Calculations on AlZr2Sn (I4/mmm) with LDA yield a density of states within about 0.2 eV of the Fermi energy of 0.571 states/eV per atom and an average v_F of 5.720 10⁵ m/s.

Calculations on Ba2Hg (I4/mmm) with LDA yield a density of states within about 0.2 eV of the Fermi energy of 0.985 states/eV per atom and an average v_F of 4.295 10⁵ m/s.